Computed values

When a vanadium dopant on a Mg site in rutile MgF<sub>2</sub> is calculated with DD-RSH-CAM, the nearest-neighbour V–F distance, charge state 0 is 2.06 angstrom and the off-centre displacement of the V atom at charge 0 is 0.00 angstrom.